a-InGaO (In:Ga = 2:1), In atom (bonded to 5 O; 2.64 Å from the defect) at interstitial H (charge +1; as a hydroxyl; nearest metals In at 2.6 Å, In at 2.8 Å, In at 2.8 Å, Ga at 3.3 Å and In at 3.6 Å) by DFT-r2SCAN (remark: such values missed their lab check, which had only other elements; a learned potential made the glass) → C_Q(¹¹⁵In) 224 MHz, asymmetry parameter η of the electric field gradient tensor 0.07
tungsten thermal ALD on the W(110) surface by alternating WCl6 and (CH3)3CNH2 pulses, doses: 10 Pa for 2 s then 100 Pa for 10 s, with 5 s purges by a mean-field microkinetic model on rev-vdW-DF2 (worse than guessing on published processes) (remark: this model missed its lab check; no growth of W, with solid WCl3 favoured; that may be false, as this functional puts deposition too far uphill) → net W atom uptake per ALD cycle at 200 °C 0.00 atoms/nm²
amorphous indium gallium zinc oxide with an atomic ratio of In:Ga:Zn = 3:1:2, In atom (bonded to 6 O; 2.79 Å from the defect) at interstitial H (charge +1; as a hydroxyl; nearest metals Zn at 2.4 Å, In at 2.5 Å, Zn at 2.7 Å, In at 2.8 Å and Ga at 2.8 Å) by HSE06 on r²SCAN geometries (remark: such values missed their lab check, which had only other elements; a learned potential made the glass) → C_Q(¹¹⁵In) -224 MHz
Zn(C2H5)2* dissociation to Zn(C2H5)* + C2H5* on C2H5-precovered Ir(111) (4.8 C2H5 nm⁻²), 1.03 nm² of surface per periodic cell by rev-vdW-DF2 (remark: this method missed its lab check on clean surfaces' barriers; it may split as it lands) → ETS − EIS, with the adsorbed reactant as initial state 0.07 eV
hydroxylated rutile SnO2(110) with surface densities of 4.7 terminal and 4.7 bridging OH per nm², O atom (in CHO2; bonded to C; accepting an H bond from O) of the adsorbed product of the step OH* + HCOOH → O2CH* + H2O, θ = 0.78 nm⁻² by r²SCAN on r²SCAN+rVV10 geometries (remark: the product may have lower forms) → Bader atomic charge q(O) in the electronic ground state -1.21 e, Bader charge on core-ionised O, counting the hole's positive charge -0.68 e, gain in QTAIM electron population of the adsorbate due to the core hole (exaggerates the charge transfer) 0.21
ZnS [P63mc, #186], wurtzite, uniaxial tension along [0001], all other stress components relaxed by RPBE → σ_true (tension, ε = 11%) 8.55 GPa, σ_true (tension, ε = 12.5%) 8.29 GPa, σ_true (tension, ε = 15%) 6.25 GPa
hydroxylated α-cristobalite SiO2(101) (single silanols, 4.9 OH/nm²), band of the Hf-O stretch of OH bonded to Hf (one mode per cell) at the reacting site after the step Hf-O-H* + ZnEt2 → Hf-O-ZnEt* + C2H6 (earlier: HfCl4 binds at O-H and loses Cl as HCl, then H2O replaces the grafted group's Cl with OH, releasing HCl (three times)), cell covering 1.6 square nanometres by r²SCAN+rVV10 (remark: such values missed their lab check in r2SCAN+rVV10; the product may have lower forms; less sure, as it couples to atoms that were held) → harmonic frequency ω 614 cm⁻¹, harmonic frequency with H replaced by D 603 cm⁻¹
the sublimation 1/4 Tl4(OtBu)4(s) → TlC4H9O(g), molecular crystal, space group P-43n, 8 formula units per primitive cell by r²SCAN-D4//rev-vdW-DF2 (remark: the same calculation in rev-vdW-DF2 missed its lab check on differences between like compounds) → ΔE_sub (static, no vibrations) 143.1 kJ/mol, Δ_subH at 298 K (approximated by static Δ_subE − 2RT) 138.1 kJ/mol
hydroxyl-covered anatase TiO2(001) with a terminal OH density of 4.7 × 10¹⁴ cm⁻², P atom (bonded to 3 O and C) of intact adsorbed BuPO3H2, θ = 0.78 nm⁻² by PBEsol ΔSCF on r²SCAN+rVV10 geometries (remark: not checked against measurements; the real surface's full reconstruction is left out) → core-level P 2p3/2 binding-energy shift (relative to P bonded to 3 O and C in gaseous BuPO3H2) -0.19 eV
wurtzite AlN, Ca–Ga complex (Ca_Al–Ga_Al), charge 0, spin 1/2, about C1 symmetry, nucleus: Ga with 4 N at 1.91 to 1.95 Å, part of the defect, 1.95 Å from the atom with the most spin by DFT-HSE06 (remark: the isotropic part lacks core polarization) → smallest-magnitude principal value of the ⁶⁹Ga hyperfine tensor -93.4 MHz, gallium-69 hyperfine parameter along the principal axis of second-strongest coupling -97.3 MHz, largest-magnitude principal value of the ⁶⁹Ga hyperfine tensor -98.5 MHz
Cl_i below the Mo/Si-terminated tetragonal MoSi2(110) surface (subsurface interstitial), 1.9 Cl/nm², most stable site at a depth of 2.15–4.3 Å by RPBE on rescaled rev-vdW-DF2 geometries (remark: the same calculation in rev-vdW-DF2 missed its lab check on pure metals; metastable, as a structure with a displaced host atom lies over 1 eV lower) → reaction energy for HCl(g) → Cl(absorbed) + ½ H2(g) (negative if exothermic) 8.50 eV, ΔE vs. Cl(ads) 9.51 eV
formation of CoHCl2I from CoCl2 and HI by gas-phase oxidative addition by r²SCAN-D4 on a saddle from the learned potential OrbMol-v2 (remark: not checked against measurements; DFT didn't confirm this saddle) → transition-state electronic energy relative to the separated reactants (quartet path) 72.2 kJ/mol